Computed values

Q: What does r2SCAN+rVV10 give for polar Pca2₁ ZrO₂ containing La on 12.5% of cation sites together with compensating O-site vacancies on 3.12% of O sites (stress-free, one quasi-random Zr28La4O62 cell, uniform polarization reversal through the tetragonal structure) (remark: not checked against measurements; the polar phase is strongly distorted; the tetragonal structure is distorted; the reversed state isn't stable)?
A: The barrier to reach the tetragonal phase is 7.1 meV per formula unit.

Q: What does r2SCAN+rVV10 give for polar orthorhombic (Pca21) Hf0.5Zr0.5O2 with N on 9.38% of the anion sites and compensating vacancies on 4.69% of the O sites (stress-free, one quasi-random Hf16Zr16O55N6 cell, uniform polarization reversal through the tetragonal structure) (remark: not checked against measurements; a more distorted form of the stress-free polar phase is lower; the tetragonal structure is distorted; the reversed state isn't stable)?
A: The barrier to reach the tetragonal phase is 21.6 meV per formula unit.